DFT results

When ZnSiO₃ in R-3 is calculated with r2SCAN, the shear modulus of elasticity is 24 GPa and the Young's modulus of elasticity is 59 GPa.

We ran r2SCAN on TaWMn₃Ge in P6₃mc and found that its shear modulus of elasticity is 125 GPa and its Young's modulus of elasticity is 313 GPa.